Simulation summary

At the r2SCAN level, Al on Ge's site next to S on Ge's site in diamond-cubic Ge (Fd-3m) (net spin 0 μB at charge +1 and 1 μB at charge 0) (remark: depends on the cell's size; such energies were too low in their lab check) shows a vertical transition energy for radiative electron capture, initial charge state +1 of 0.15 eV, an optical ionization energy (vertical) for electron detrapping from charge 0 of 0.20 eV, a vertical emission energy for radiative capture of a hole by the defect in charge state 0 of 0.25 eV and a vertical photoionization energy for hole emission from charge state +1 of 0.30 eV.

At the HSE06 level, a C_Si-Ti_Si pair in beta-silicon nitride (P6_3/m) (total magnetic moment 0 μB for q = 0 and 1 μB for q = -1, metastable configuration at q = 0) (remark: such energies were too low in their lab check) shows a vertical transition energy for radiative electron capture, initial charge state 0 of 1.97 eV, an optical ionization energy (vertical) for electron detrapping from charge -1 of 3.38 eV, a vertical emission energy for radiative capture of a hole by the defect in charge state -1 of 2.39 eV and a vertical photoionization energy for hole emission from charge state 0 of 3.79 eV.

According to r2SCAN, a Mg_Si-P_Si pair in alpha-quartz silica (P3_221) (M_tot = 1 μ_B at q = +2, M_tot = 0 μ_B at q = +1) (remark: it has rearranged away from the named sites; the spin is unsure; one charge would lose its carrier to a band; such energies were too low in their lab check) has a vertical transition energy for radiative electron capture, initial charge state +2 of 5.27 eV and a vertical photoionization energy for hole emission from charge state +2 of 1.34 eV.

According to HISS, a vacancy of O in rutile TiO2 (P42/mnm) (net spin 0 μB at charge +2 and 1 μB at charge +1) (remark: depends on the cell's size; the host also self-traps holes; such values missed their lab check) has a vertical emission energy for radiative capture of a hole by the defect in charge state +1 of 2.23 eV.

At the HISS level, Sn_Al in sapphire (alumina) (M_tot = 1 μ_B at q = 0, M_tot = 0 μ_B at q = -1) (remark: one charge is never the lowest (negative U); such values missed their lab check) shows a vertical transition energy for radiative electron capture, initial charge state 0 of 1.26 eV, an optical ionization energy (vertical) for electron detrapping from charge -1 of 4.62 eV, a vertical emission energy for radiative capture of a hole by the defect in charge state -1 of 4.82 eV and a vertical photoionization energy for hole emission from charge state 0 of 8.19 eV.

At the HISS level, N on C's site next to a vacancy of C in 4H-SiC (P63mc) (on the hexagonal site of C and the quasi-cubic site of C, net spin 0 μB at charge +1 and 1 μB at charge 0, in a metastable form at charge +1) (remark: such values missed their lab check) shows a vertical transition energy for radiative electron capture, initial charge state +1 of 1.06 eV, an optical ionization energy (vertical) for electron detrapping from charge 0 of 2.32 eV, a vertical emission energy for radiative capture of a hole by the defect in charge state 0 of 1.36 eV and a vertical photoionization energy for hole emission from charge state +1 of 2.62 eV.

At the DD-r²SCAN level, Re_Ga in CuAu-type InGaAs2 (M_tot = 1 μ_B at q = +1, M_tot = 0 μ_B at q = 0) (remark: such values missed their lab check) shows a vertical transition energy for radiative electron capture, initial charge state +1 of 0.12 eV, an optical ionization energy (vertical) for electron detrapping from charge 0 of 0.26 eV, a vertical emission energy for radiative capture of a hole by the defect in charge state 0 of 0.39 eV and a vertical photoionization energy for hole emission from charge state +1 of 0.53 eV.

At the HISS level, a V_In-V_O pair in c-indium oxide (6-fold O-coordinated In site, mean distance 2.19 Å, total magnetic moment 1 μB for q = +2 and 0 μB for q = +1) (remark: one charge is never the lowest (negative U); the host also self-traps holes; such values missed their lab check) shows a vertical emission energy for radiative capture of a hole by the defect in charge state +1 of 0.50 eV.

According to HSE06, Ru on Ti's site in tetragonal SrTiO3 (I4/mcm) (net spin 2 μB at charge 0 and 1 μB at charge -1) (remark: depends on the cell's size; may include a distortion of the host itself; such energies were too low in their lab check) has a vertical transition energy for radiative electron capture, initial charge state 0 of 0.19 eV, an optical ionization energy (vertical) for electron detrapping from charge -1 of 1.84 eV, a vertical emission energy for radiative capture of a hole by the defect in charge state -1 of 1.51 eV and a vertical photoionization energy for hole emission from charge state 0 of 3.16 eV.

According to HISS, As_N in 2H-aluminum nitride (M_tot = 2 μ_B at q = +2, M_tot = 1 μ_B at q = +1) (remark: the spin is unsure; such values missed their lab check) has a vertical transition energy for radiative electron capture, initial charge state +2 of 4.92 eV, an optical ionization energy (vertical) for electron detrapping from charge +1 of 6.42 eV, a vertical emission energy for radiative capture of a hole by the defect in charge state +1 of 0.20 eV and a vertical photoionization energy for hole emission from charge state +2 of 1.70 eV.

According to r2SCAN, Pd on In's site in zinc-blende InP (F-43m) (net spin 3 μB at charge 0 and 2 μB at charge -1) (remark: the spin is unsure; such energies were too low in their lab check) has a vertical transition energy for radiative electron capture, initial charge state 0 of 0.34 eV, an optical ionization energy (vertical) for electron detrapping from charge -1 of 0.63 eV, a vertical emission energy for radiative capture of a hole by the defect in charge state -1 of 0.40 eV and a vertical photoionization energy for hole emission from charge state 0 of 0.69 eV.

According to HSE06, Te on As's site next to a vacancy of As in zinc-blende GaAs (F-43m) (net spin 0 μB at charge +2 and 1 μB at charge +1) (remark: one charge is never the lowest (negative U); such energies were too low in their lab check) has a vertical transition energy for radiative electron capture, initial charge state +2 of 0.23 eV, an optical ionization energy (vertical) for electron detrapping from charge +1 of 1.15 eV, a vertical emission energy for radiative capture of a hole by the defect in charge state +1 of 0.20 eV and a vertical photoionization energy for hole emission from charge state +2 of 1.12 eV.

According to r2SCAN, an In_Hf-Lu_Hf pair in monoclinic hafnium oxide (total magnetic moment 1 μB for q = -1 and 0 μB for q = -2, metastable configuration at q = -2) (remark: one charge is never the lowest (negative U); the pair isn't bound at some charges; such energies were too low in their lab check) has a vertical transition energy for radiative electron capture, initial charge state -1 of 3.50 eV.

According to HISS, C_La in hexagonal lanthanum oxide (total magnetic moment 1 μB for q = -2 and 2 μB for q = -3, metastable configuration at q = -2) (remark: one charge is never the lowest (negative U); the same atoms are lower as another defect; such values missed their lab check) has a vertical transition energy for radiative electron capture, initial charge state -2 of 0.52 eV and an optical ionization energy (vertical) for electron detrapping from charge -3 of 3.24 eV.

At the r2SCAN level, vanadium (V, which isn't a vacancy) on Ga's site in beta-Ga2O3 (C2/m) (on the Ga site with 4 O neighbours at a mean 1.84 Å, net spin 0 μB at charge +2 and 1 μB at charge +1, in a metastable form at charge +1) (remark: such energies were too low in their lab check) shows a vertical transition energy for radiative electron capture, initial charge state +2 of 0.37 eV and an optical ionization energy (vertical) for electron detrapping from charge +1 of 2.67 eV.

According to HSE06, a vacancy of Zn in zinc-blende ZnSe (F-43m) (net spin 1 μB at charge -1 and 0 μB at charge -2) (remark: such energies were too low in their lab check) has a vertical transition energy for radiative electron capture, initial charge state -1 of 1.44 eV and a vertical photoionization energy for hole emission from charge state -1 of 0.99 eV.

At the DD-r²SCAN level, a Sn_Ga-H_i pair in alpha-gallium nitride (total magnetic moment 1 μB for q = +1 and 0 μB for q = 0, metastable configuration at q = +1) (remark: one charge is never the lowest (negative U); such values missed their lab check) shows a vertical transition energy for radiative electron capture, initial charge state +1 of 1.16 eV, an optical ionization energy (vertical) for electron detrapping from charge 0 of 3.16 eV, a vertical emission energy for radiative capture of a hole by the defect in charge state 0 of 0.54 eV and a vertical photoionization energy for hole emission from charge state +1 of 2.53 eV.

At the HSE06 level, Na_Ca in fluorite calcium fluoride (M_tot = 2 μ_B at q = +1, M_tot = 1 μ_B at q = 0) (remark: such energies were too low in their lab check) shows a vertical transition energy for radiative electron capture, initial charge state +1 of 5.73 eV and a vertical photoionization energy for hole emission from charge state +1 of 3.71 eV.

At the DD-r²SCAN level, F_O in sinoite (disilicon dinitride oxide) (total magnetic moment 1 μB for q = 0 and 0 μB for q = -1, metastable configuration at q = 0) (remark: one charge is never the lowest (negative U); it has rearranged away from the named sites; such values missed their lab check) shows a vertical transition energy for radiative electron capture, initial charge state 0 of 0.60 eV, an optical ionization energy (vertical) for electron detrapping from charge -1 of 6.34 eV, a vertical emission energy for radiative capture of a hole by the defect in charge state -1 of 1.71 eV and a vertical photoionization energy for hole emission from charge state 0 of 7.45 eV.

According to DD-r²SCAN, Cu_Zr in monoclinic zirconia (M_tot = 1 μ_B at q = 0, M_tot = 0 μ_B at q = -1) (remark: the spin is unsure; a lower electronic state was found; such values missed their lab check) has a vertical transition energy for radiative electron capture, initial charge state 0 of 3.00 eV and an optical ionization energy (vertical) for electron detrapping from charge -1 of 5.81 eV.

At the HSE06 level, As on Si's site next to Te on Si's site in diamond cubic Si (Fd-3m) (net spin 1 μB at charge +2 and 0 μB at charge +1) (remark: it has rearranged away from the named sites; the pair isn't bound at some charges; such energies were too low in their lab check) shows a vertical transition energy for radiative electron capture, initial charge state +2 of 0.76 eV and a vertical photoionization energy for hole emission from charge state +2 of 0.38 eV.

At the HSE06 level, Ga on Zn's site next to Zn on Ga's site in InGaZnO4 (P2/m) (with its cations ordered, net spin 1 μB at charge +1 and 0 μB at charge 0, in a metastable form at charge +1) (remark: such energies were too low in their lab check) shows a vertical transition energy for radiative electron capture, initial charge state +1 of 1.80 eV and a vertical photoionization energy for hole emission from charge state +1 of 1.22 eV.

According to HSE06, an As_C-H_i pair in diamond (carbon) (total magnetic moment 1 μB for q = +1 and 0 μB for q = 0, metastable configuration at q = 0) (remark: the pair isn't bound at some charges; such energies were too low in their lab check) has a vertical transition energy for radiative electron capture, initial charge state +1 of 2.30 eV, an optical ionization energy (vertical) for electron detrapping from charge 0 of 2.78 eV, a vertical emission energy for radiative capture of a hole by the defect in charge state 0 of 2.52 eV and a vertical photoionization energy for hole emission from charge state +1 of 2.99 eV.

According to r2SCAN, Bi_Y in cubic yttrium oxide (Ia-3) (6-fold O-coordinated Y site, mean distance 2.28 Å, total magnetic moment 0 μB for q = -2 and 1 μB for q = -3, metastable configuration for q = -3) (remark: one charge is never the lowest (negative U); one charge would lose its carrier to a band; the host also self-traps holes; such energies were too low in their lab check) has a vertical emission energy for radiative capture of a hole by the defect in charge state -3 of 3.44 eV.